WC predicts that orthorhombic CrFeIr$_2$ (Pmm2, No. 25) has a density of states within about 0.4 eV of the Fermi energy of 0.952 states/eV per atom.
r2SCAN+rVV10 predicts that a two-dimensional (2D) nanosheet of PbSe$_2$Sn (two layers, turned 180°, Pb over Se) (remark: doubtful) has a work function φ of 5.4 eV.
HSE06 gives trigonal AlCo$_2$Si$_2$ (P$\bar{3}$m1, No. 164) a calculated band gap E$_g$ of 0.0 eV.
HSEsol gives a two-dimensional (2D) nanosheet of Ge$_2$SeTe (two layers, parallel, Se over a deeper Ge) a calculated band gap E$_g$ of 0.0 eV.